formula  space group  method  result
La2MgGa  P4/mmm  r2SCAN  imaginary part of the interband dielectric function at 3 eV 11; imaginary part of the interband dielectric function at 5 eV 5.1
BaPt2Ga2  P4/nmm  r2SCAN  nearest-neighbour Pt–Ga distance 2.57 Å; nearest-neighbour Ba–Pt distance 3.41 Å